| formula | symmetry | system | theory | result |
|---|---|---|---|---|
| Sb2Al3PAs4 | Imm2, orthorhombic | - | HLE17 | density of states within about 0.2 eV of the Fermi level 0.251 states/eV per atom |
| Mn3Fe3Co2Pd2 | P4mm, tetragonal | - | PET-OMat-S (machine-learned potential) | bulk modulus 165 GPa |
| LaCoIn6 | P4/mmm | - | HSE06 | density of states within about 0.2 eV of the Fermi level 0.323 states/eV per atom; shear modulus (Hill average) 28.21 GPa; Young's modulus (Hill average) 74.11 GPa; elastic constant C11 98.23 GPa; elastic constant C12 55.83 GPa; elastic constant C13 48.75 GPa |
| Sn2Ge13Si | P3m1 | +1.8% shear strain between [0001] and [11-20] | r2SCAN | energy relative to the unstrained cell 0.998 meV/atom; shear stress 0.737 GPa |